Crystal	Symmetry	Functional	Result
KPbRbS2	C2/m	r2SCAN + SOC	valence spin splitting 0.00 meV; valence spin splitting coefficient α 0.00 eV Å; conduction spin splitting 0.00 meV; conduction spin splitting coefficient α 0.00 eV Å
Cu2S3Sn	Fdd2	DFT-r2SCAN	electrons per atom (filled shells, Cu 3d) 9.7; band centre from the Fermi level (filled shells, Cu 3d) -2.24 eV; electrons per atom (filled shells, Sn 5s) 1.3; band centre from the Fermi level (filled shells, Sn 5s) -9.11 eV; electrons per atom (filled shells, Sn 5p) 1.9; electrons per atom (filled shells, S 3p) 4.8